Simulation summary

Formula	Space group	Method	DOS near EF (about ±0.2 eV) [states/eV per atom]
rhombohedral Al2PCl	R-3m, rhombohedral	r2SCAN	0.379